When an O atom (bonded to 1 In, 1 Ga and 1 Zn; to 1 In and 3 Zn without the defect; 2.09 Å from the defect) at an O vacancy (charge +2; the missing O was bonded to 1 Ga and 3 Zn; nearest metals Zn at 1.8 Å, Zn at 2.3 Å, Zn at 2.3 Å, Ga at 2.3 Å and Ga at 3.2 Å) in amorphous In-Ga-Zn oxide (In:Ga:Zn = 1:1:4) is calculated with r²SCAN (remark: not checked against measurements; a learned potential made the glass; includes a lasting rearrangement of the glass; without the cell's charged background, about 0.2 eV higher per unit of positive charge; with the core hole its sign may differ), the O 1s binding energy shift without final-state effects, relative to the O average in the defect-free film is -0.28 eV and the initial-state oxygen 1s core-electron binding energy minus that of the same atom without the defect is 0.56 eV.
When an O atom (bonded to 4 In; 3.18 Å from the defect) at an O vacancy (charge 0; the missing O was bonded to 2 In and 2 Zn; nearest metals In at 1.4 Å, Zn at 2.2 Å, Zn at 2.6 Å, Zn at 2.6 Å and In at 2.7 Å) in a-InGaZnO (In:Ga:Zn = 5:1:6) is calculated with r²SCAN (remark: not checked against measurements; a learned potential made the glass; with the core hole its sign may differ), the O 1s binding energy shift without final-state effects, relative to the O average in the defect-free film is 0.04 eV and the initial-state oxygen 1s core-electron binding energy minus that of the same atom without the defect is 0.07 eV.